First-principles data

MACE-MPA-0 (machine-learned potential) predicts that Ni2PAs (Amm2) (Amm2 order with 50% unlike pairs) has an energy difference ΔE with respect to the Amm2 arrangement having 39% dissimilar-atom pairs of -4.915 meV per atom.